C14 PuOs$_{2}$, +2.25% shear strain between [1-100] and [11-20] / PET-OMat-S (machine-learned potential) / E$_{strain}$: 1.219 meV/atom / shear stress: 0.959 GPa
Y$_{3}$Ni$_{2}$Ag$_{3}$ [P$\bar{6}$2m], +2% biaxial strain in the (0001) plane, other dimensions held / PET-OMAD-S (machine-learned potential) / E$_{strain}$: 8.657 meV/atom / average of the two in-plane principal stresses (tension taken as positive): 3.375 GPa